[rev-vdW-DF2] dissociation of adsorbed SiCl₃CH₃ into adsorbed SiCl₂CH₃ and adsorbed Cl on the Si-terminated (021) surface of C49-TiSi₂ (indexed with a < c < b) (remark: this method missed its lab check): Ea from the adsorbed reactant = 0.70 eV, transition-state energy relative to the gas-phase reactant = 0.31 eV
[RPBE//rev-vdW-DF2] dissociation of adsorbed MoO(OH)I₂ into adsorbed MoO₂I₂ and H on Mo(111) (remark: the barrier may be far too high, as the path may not begin at the reactant's lowest pose): Ea from the adsorbed reactant = 1.71 eV
[rev-vdW-DF2] CH₂C(C)O* dissociation into CH₂CO* and C* on Rh(111) (remark: this method missed its lab check): Ea from the adsorbed reactant = 0.55 eV
[r2SCAN+rVV10//rev-vdW-DF2] the reaction Nb(CH2)* → Nb* + CH2* on Si-terminated NbSi2(10-12) (remark: the same calculation in rev-vdW-DF2 missed its lab check): Ea from the adsorbed reactant = 0.87 eV
[rev-vdW-DF2] dissociation of adsorbed CH₃C(O)CHCHC(CC)CC into adsorbed CH₂C(O)CHCHC(CC)CC and H on Ru(101̄1) (remark: this method missed its lab check; the barrier may be far too high, as the path may not begin at the reactant's lowest pose): Ea from the adsorbed reactant = 0.60 eV
[r2SCAN+rVV10//rev-vdW-DF2] reaction cyclo[C(CH3)CH2CH2CHCH]* → MeCpH* + H* on Si-terminated PtSi(011) (axes b < a < c), MeCpH: 1-methylcyclopentadiene (remark: the same calculation in rev-vdW-DF2 missed its lab check): Ea from the adsorbed reactant = 1.08 eV
[rev-vdW-DF2] reaction cyclo[CH(Si)CHCHCHCH]* → (Cp)* + Si* on Ru/Si-terminated CsCl-type RuSi(110) (remark: this method missed its lab check): Ea from the adsorbed reactant = 0.51 eV
[optB88-vdW//rev-vdW-DF2] NH₂NH(a) → NH₂N(a) + H(a) on HfN(100)-Hf/N (remark: the same calculation in rev-vdW-DF2 missed its lab check; the program warned about an electronic state): Ea from the adsorbed reactant = 1.80 eV
[r2SCAN+rVV10//rev-vdW-DF2] reaction AlH2(acac)* → AlH(acac)* + H* on Al-terminated θ-CuAl2(001), acac: acetylacetonate (remark: the same calculation in rev-vdW-DF2 missed its lab check; the surface itself rearranges): Ea from the adsorbed reactant = 0.83 eV
[rev-vdW-DF2] dissociation of Ta(NH)Cl* into TaNCl* and H* on N-terminated ε-TaN(101̄1) (remark: this method missed its lab check): Ea from the adsorbed reactant = 0.76 eV
[r2SCAN+rVV10//rev-vdW-DF2] dissociation of adsorbed HCHO into adsorbed HCO and H on Ir(211) (remark: the same calculation in rev-vdW-DF2 missed its lab check): Ea from the adsorbed reactant = 0.10 eV, transition-state energy relative to the gas-phase reactant = -1.95 eV
[rev-vdW-DF2] the reaction Mo((CH3)3CN)2(N(CH3)2)2(NH3)* → Mo((CH3)3CN)2(N(CH3)2)(NH3)* + N(CH3)2* on Mo/N-terminated β-Mo2N(001) (remark: this method missed its lab check; the program warned about an electronic state): Ea from the adsorbed reactant = 0.79 eV